First-principles data

Formula; Functional; C-H distance in the transition state (breaking bond) [Å]; H-O distance in the transition state (forming bond) [Å]; Magnitude of the transition state's imaginary frequency (rigid slab) [cm-1]; Net Bader charge on the adsorbate in the transition state [e]; Zero-point correction to the forward barrier [eV]
elementary step CH3CNCH3* + O* → CH3NCCH2* + OH* on Ru(10-11); rev-vdW-DF2; 1.53; 1.16; 1235; -1.19; -0.14